| Crystal | Symmetry | System | Theory | Result |
|---|---|---|---|---|
| rhombohedral Si3C | R3m | at the lattice parameters of Ge3C | DFT-PBE | mean distance to the nearest neighbour 2.135 Å; mean distance from the Si site to its first shell of neighbours 2.271 Å |
| orthorhombic Mg2H2GeO5 | Imm2 | sheared by +4.5% between the [010] and [001] axes | DFT-PBEsol | mean distance to the nearest neighbour 1.523 Å; shortest distance from Ge to its first shell of neighbours 1.741 Å; longest distance from Ge to its first shell of neighbours 1.791 Å |
| Sr6SnPbO2 | Fm-3m | on the lattice of Ca6SnPbO2 | DFT-PBE | mean distance to the nearest neighbour 2.633 Å; mean distance from the Sr site to its 2 nearest neighbours 2.432 Å |
| Y2TaNbO8 | C2 | +2.25% biaxial strain in the (010) plane, other dimensions held | DFT-PBE | mean distance to the nearest neighbour 1.979 Å; shortest distance from Nb to its first shell of neighbours 1.853 Å; longest distance from Nb to its first shell of neighbours 1.941 Å |
| ordered GeAs0.5P0.5 | - | 2D form, strained +1.5% along both in-plane axes | DFT-PBE | mean distance to the nearest neighbour 2.429 Å; height between the outermost atoms 4.978 Å; shortest distance from As to its first shell of neighbours 2.482 Å; longest distance from As to its first shell of neighbours 2.523 Å |
| trigonal Al3PAs2 | P3m1 | sheared by +1.5% between the [11-20] and [0001] axes | DFT-PBE | mean distance to the nearest neighbour 2.428 Å; shortest distance from Al to its first shell of neighbours 2.387 Å; longest distance from Al to its first shell of neighbours 2.480 Å |
| ZrTi2NiSi4 | Pm | +1.5% shear strain between [100] and [010] | DFT-PBE | mean distance to the nearest neighbour 2.463 Å; shortest distance from Si to its first shell of neighbours 2.344 Å; longest distance from Si to its first shell of neighbours 2.921 Å |
| TaNb2C3 | Immm | +1.5% shear strain between [010] and [100] | DFT (r2SCAN) | mean distance to the nearest neighbour 2.230 Å; shortest distance from Nb to its first shell of neighbours 2.238 Å; longest distance from Nb to its first shell of neighbours 2.250 Å |